Computed values

- cubic ZrC [Fm-3m], Cr impurity, rich limits set by the pure elements or spontaneous vacancies, ignoring other compounds: RPBE on r2SCAN geometries (remark: the same calculation in r2SCAN missed its lab check; this route is in doubt) equilibrium activation energy for diffusion by the Zr vacancy mechanism, relative to its most stable site (Zr-rich limit) 9.91 eV, equilibrium E_a for Zr-vacancy-assisted diffusion from the ground-state site, C-rich 9.03 eV